tetragonal CsRbVF₂Br₄ (I-4m2)
functional: DFT-PBEsol
hole mass (harmonic mean over directions): 3.607 m_e
largest spin moment on one atom: 0.947 μB